HSE06 (partly with r²SCAN force constants) + T-matrix and Boltzmann transport predicts that a Rh$_\text{Si}$ center in 4H-SiC (4H, hex. Si site, net charge +1, 1E+20 defects/cc, excl. free-carrier scattering, orientation avg.) (remark: the same calculation in r2SCAN missed its lab check on dopants that give free carriers; from a small supercell, whose images affect the defect strongly) has a κ$_{lat}$ at room temperature with the defects modeled as pure mass disorder of 192 W/m·K.